Computed values

monoclinic C<sub>4</sub>H<sub>9</sub>P<sub>7</sub> (P2<sub>1</sub>/m); SevenNet-0 (machine-learned potential) (remark: doubtful: it includes the strain energy of another functional's geometry); formation energy 0.14 eV per atom
trigonal iron cobalt silicide (Fe<sub>3</sub>Co<sub>4</sub>Si<sub>2</sub>) (P-3m1); SevenNet-l3i5 (machine-learned potential); formation energy -0.37 eV per atom
tetragonal ordered In<sub>0.5</sub>Al<sub>0.5</sub>Te (I4/mcm), I4/mcm starting geometry; LDA; formation energy -0.35 eV per atom
Ti4N3O (Cmmm); BLYP (remark: doubtful: it includes the strain energy of another functional's geometry); formation energy -2.08 eV per atom
rhombohedral indium bismuth selenide (InBi<sub>2</sub>Se<sub>4</sub>) (R-3m); rVV10; formation energy -0.38 eV per atom
triclinic C<sub>2</sub>H<sub>7</sub>N<sub>3</sub>Se<sub>2</sub> (P-1); r²SCAN+rVV10; formation energy 0.01 eV per atom
monoclinic Pd<sub>5</sub>Sn intermetallic (C2/m); r2SCAN; formation energy -0.36 eV per atom
orthorhombic samarium iron germanide (Sm<sub>2</sub>FeGe<sub>4</sub>) (Amm2); PET-OMat-S (machine-learned potential); formation energy -0.60 eV per atom
trigonal ordered Cr<sub>3</sub>Sn<sub>0.5</sub>Si<sub>0.5</sub> (P-3); SCAN+rVV10 (remark: doubtful: it includes the strain energy of another functional's geometry); formation energy 0.15 eV per atom
orthorhombic ordered Cd<sub>0.25</sub>Hg<sub>0.75</sub>Te (Pmn2<sub>1</sub>); r2SCAN; formation energy -0.28 eV per atom
trigonal W<sub>3</sub>TiC<sub>2</sub>N<sub>2</sub> (P3m1); PBEsol; formation energy -0.47 eV per atom
tetragonal PbGeTe<sub>6</sub> (P4/mmm); TM (remark: doubtful: it includes the strain energy of another functional's geometry); formation energy -0.01 eV per atom